Calculated properties

[r2SCAN] (10-11)-oriented CaBe2As2 surface [No. 164]: ionization potential = 3.88 eV
[Boltzmann equation in PET-MAD, on a structure that the potential relaxed and DFT didn't, with Mg's mass set to 50.9] magnesium carbonate [No. 167], temperature: 300, mass of: Mg, mass: 50.9: mean lattice thermal conductivity at 300 K by the Boltzmann equation in a learned potential, with one element's mass changed = 10.57 W/(m K), lattice thermal conductivity in its best direction at 300 K by the Boltzmann equation in a learned potential, with one element's mass changed = 10.80 W/(m K), lattice thermal conductivity in its worst direction at 300 K by the Boltzmann equation in a learned potential, with one element's mass changed = 10.46 W/(m K), ratio of the best direction's lattice thermal conductivity to the worst's at 300 K by the Boltzmann equation in a learned potential, with one element's mass changed = 1.03, mean lattice thermal conductivity with one isotope of each element at 300 K by the Boltzmann equation in a learned potential, with one element's mass changed = 11.01 W/(m K), mean width of the phonons, as a share of their frequency, at 300 K by the Boltzmann equation in a learned potential, with one element's mass changed = 0.90 %
[r2SCAN] beta-trigermanium tetranitride: volume = 12.3 Å³ per atom
[r2SCAN+rVV10] MgBe2Te3 [Cc], (22-1) surface: surface energy = 0.61 J/m²
[HSE06] Ca2MnTaO6 [P21/m]: computed band gap = 2.46 eV
[r2SCAN] Ti5Si [No. 155]: volume = 16.2 Å³ per atom
[r2SCAN, of the electrons alone, at long wavelengths] wurtzite-derived cadmium germanium nitride: birefringence = 0.039, refractive index = 2.469
[r2SCAN] CuAlSiO4 [No. 161]: computed least direct gap = 1.79 eV